First-principles data

Calculations on cubic inverse perovskite Ca<sub>3</sub>SiO with DFT (r2SCAN) yield a density of 2.64 g/cm³, an energy above competing phases of -25 meV/atom and a cohesive energy of 4.39 eV/atom. In experiments on Mg(ClO4)2(H2O)4 (phase not stated), the formation enthalpy is -439.1 kcal/mol (298 K). With r²SCAN+D3, we obtain for Mg(ClO4)2·4H2O (space group C2/m) an energy of formation of -0.85 eV per atom. Measurements on Zn2TiO4 (spinel, Fd-3m) find a density of 5.12 g/cm³. Calculations on Zn2TiO4 (space group Imma) with DFT-PBE yield a density of 5.15 g/cm³, an energy above competing phases of 49 meV/atom and a cohesive energy of 4.93 eV/atom. With DFT (r2SCAN), we obtain for orthorhombic Nb<sub>2</sub>LiN<sub>4</sub> (space group Pmm2) a volume of 13.3 Å³ per atom. Calculations on tetragonal KLiN<sub>6</sub> (space group I4/mcm) with DFT (r2SCAN) yield a density of 1.77 g/cm³, an energy above competing phases of 41 meV/atom and a cohesive energy of 4.06 eV/atom. With DFT (r2SCAN), we obtain for orthorhombic NiTiH<sub>3</sub> (space group Cmcm) an energy of formation of -0.35 eV per atom. With DFT-PBE, we obtain for K4TeI2 (space group P4122) (compare: mixture) a band gap in PBE of 1.81 eV. Calculations on cubic AlTcTi<sub>2</sub> (space group Fm-3m) with DFT (r2SCAN) yield a calculated band gap of 0.00 eV. Calculations on cubic NbCoBa<sub>2</sub>O<sub>6</sub> (space group Fm-3m) with DFT-PBEsol yield a calculated least direct gap of 0.51 eV. Calculations on orthorhombic PbAg<sub>2</sub>Ca<sub>2</sub> (space group Immm) with DFT (r2SCAN) yield a shear modulus of 18 GPa and a Young's modulus of 49 GPa. Calculations on tetragonal FeTc<sub>2</sub>B<sub>2</sub> (space group P4/mbm) with DFT (r2SCAN) yield a volume of 10.1 Å³ per atom. With rev-vdW-DF2, we obtain for monoclinic Th<sub>2</sub>SeS<sub>3</sub> (space group P2<sub>1</sub>/m) a mass that the first step gives off as S of 1.5 %.